First-principles data

Crystal, Symmetry, Case, Functional, Remark, Result
"bare NiSi(010), in the setting Pnma, whose b is the shortest axis", -, "C atom (bonded to O and Mo; one of 4 alike) of intact adsorbed Mo(CO)6, coverage 0.89 per nm²", r2SCAN+rVV10, "the thin slab distorts; the surface is metastable, as it has a lower form; at best metastable, as a reacted form is lower; a bond of the surface opens", bonded C–O distance 1.14 Å; bonded C–Mo distance 2.05 Å; z − z(top heavy atom of the adsorbate-free surface) 2.9 Å
monoclinic HfO2, -, "C_{O}–Sr_{Hf}, charge -2, at a 3-fold site of O, C1 symmetry", r²SCAN, -, C-O bond distance at the defect site 1.618 Å; total magnetic moment (spin contribution) 0 μ_B
clean TiN(100), -, "C atom (bonded to O and W; one of 5 alike) of intact adsorbed W(CO)6, coverage 0.86 per nm²", r2SCAN+rVV10, -, bonded C–O distance 1.14 Å; bonded C–W distance 2.08 Å; z − z(top heavy atom of the adsorbate-free surface) 4.6 Å
α-Al2O3, R-3c, "C_{O}–La_{Al}, charge 0, C1 symmetry", RPBE at r2SCAN's lattice, -, C-O bond distance at the defect site 1.712 Å
alpha-quartz SiO2, P3221, "interstitial C, charge -2, C1 symmetry", HSE06 at r2SCAN's lattice, -, C-O bond distance at the defect site 1.439 Å
bare Ru(0001), -, "C atom (in C4CrO4; bonded to O and Cr; one of 2 alike) of reacted Cr(CO)6 (split into C4CrO4 (on Ru) and 2 × CO (on Ru)), coverage 0.99 per nm²", r2SCAN+rVV10, other products may be lower, bonded C–O distance 1.14 Å; bonded C–Cr distance 1.87 Å; z − z(top heavy atom of the adsorbate-free surface) 3.5 Å
clean Mo(110), -, "C atom (bonded to O and Co, and to 3 Mo of the surface; one of 2 alike) of intact adsorbed CoCp(CO)2, coverage 0.89 per nm²", r2SCAN+rVV10, -, bonded C–O distance 1.34 Å; bonded C–Co distance 1.91 Å; shortest C–Mo bond length to the surface 2.09 Å; C-Mo bond length to surface (max) 2.33 Å; z − z(top heavy atom of the adsorbate-free surface) 1.3 Å
clean CoSi2(111) with the surface stacking sequence Si/Co/Si, -, "C atom (bonded to O and 2 C, and to Co of the surface) of intact adsorbed acetylacetone (enol), coverage 0.91 per nm²", r2SCAN+rVV10, -, bonded C–O distance 1.48 Å; length of the shortest carbon–carbon bond 1.51 Å; maximum C–C bond length 1.52 Å; distance from adsorbate C to the bonded surface Co atom 2.08 Å; z − z(top heavy atom of the adsorbate-free surface) 1.5 Å
amorphous Si3N4 with 4.3 NH2 and 4.3 NH per nm², -, "C atom (in C6O6W; bonded to O and W; 4.3 Å above the adsorbate-free surface's top heavy atom) of reacted W(CO)6 (inserted into a surface Si-N bond), coverage 0.86 per nm²", r2SCAN+rVV10, "one small patch, and a learned potential made the glass; the surface is metastable, as it has a lower form; other products may be lower", bonded C–O distance 1.15 Å; bonded C–W distance 2.03 Å
"bare cubic TaN(100), distorted", -, "C atom (in CO; bonded to O, and to N of the surface) of reacted CO (turned into CNO (with N from the slab, on Ta)), coverage 0.65 per nm²", r2SCAN+rVV10, "the thin slab distorts; the surface is metastable, as it has a lower form; includes a rearrangement of the slab; other products may be lower", bonded C–O distance 1.21 Å; distance from adsorbate C to the bonded surface N atom 1.19 Å; z − z(top heavy atom of the adsorbate-free surface) 1.7 Å
clean MgO(100), -, "C atom (bonded to O and Mg of the surface) of reacted CF2 (split into CO (with O from the slab, on Mg) and 2 × F (on Mg)), coverage 0.71 per nm²", r2SCAN+rVV10, other products may be lower, distance from adsorbate C to the bonded surface O atom 1.13 Å; distance from adsorbate C to the bonded surface Mg atom 2.35 Å; z − z(top heavy atom of the adsorbate-free surface) 2.4 Å
gaseous tris(tert-butoxo)bismuth (Bi(OtBu)3), -, "C atom (bonded to O and 3 C; one of 3 alike), isolated molecule", r2SCAN+rVV10, -, bonded C–O distance 1.44 Å; bond length d(C-C) 1.53 Å
gaseous bis(acetylacetonato)zinc (Zn(acac)2), -, "C atom (bonded to O and 2 C; one of 4 alike), isolated molecule", r2SCAN+rVV10, -, bonded C–O distance 1.27 Å; length of the shortest carbon–carbon bond 1.40 Å; maximum C–C bond length 1.50 Å
clean RuAl(110), -, "C atom (in CO; bonded to O, and to Ru of the surface) of reacted Co(CO)3(NO) (split into C2CoNO3 (on Al and Ru) and CO (on Ru)), coverage 1.00 per nm²", r2SCAN+rVV10, other products may be lower, bonded C–O distance 1.15 Å; distance from adsorbate C to the bonded surface Ru atom 1.87 Å; z − z(top heavy atom of the adsorbate-free surface) 2.0 Å
clean Rh(111), -, "C atom (in C2CoNO3; bonded to O and Co, and to Rh of the surface; one of 2 alike) of reacted Co(CO)3(NO) (split into C2CoNO3 (on Rh) and CO (on Rh)), coverage 1.01 per nm²", r2SCAN+rVV10, other products may be lower, bonded C–O distance 1.17 Å; bonded C–Co distance 1.93 Å; distance from adsorbate C to the bonded surface Rh atom 1.94 Å; z − z(top heavy atom of the adsorbate-free surface) 2.1 Å
(111) surface of iridium with 25% of its fcc hollows occupied by oxygen in a 2×2 superstructure, -, "C atom (bonded to O and 2 C, and to O of the surface) of intact adsorbed acetylacetone (enol), coverage 0.98 per nm²", r2SCAN+rVV10, a bond of the surface opens, bonded C–O distance 1.51 Å; length of the shortest carbon–carbon bond 1.52 Å; maximum C–C bond length 1.54 Å; distance from adsorbate C to the bonded surface O atom 1.35 Å; z − z(top heavy atom of the adsorbate-free surface) 1.3 Å
beta-Ga2O3, C2/m, "C_{O}, charge 0, at a 3-fold site of O, Cs symmetry", PBEsol at r2SCAN's lattice, -, C-O bond distance at the defect site 1.571 Å
bare Co(0001), -, "C atom (bonded to O and Mo, and to 2 Co of the surface) of intact adsorbed Mo(CO)6, coverage 1.19 per nm²", r2SCAN+rVV10, "at best metastable, as a reacted form is lower", bonded C–O distance 1.21 Å; bonded C–Mo distance 2.14 Å; shortest C–Co bond length to the surface 1.90 Å; C-Co bond length to surface (max) 2.25 Å; z − z(top heavy atom of the adsorbate-free surface) 1.7 Å
bare NiAl(110), -, "C atom (bonded to O and W; one of 4 alike) of intact adsorbed W(CO)6, coverage 1.08 per nm²", r2SCAN+rVV10, "at best metastable, as a reacted form is lower", bonded C–O distance 1.15 Å; bonded C–W distance 2.06 Å; z − z(top heavy atom of the adsorbate-free surface) 2.8 Å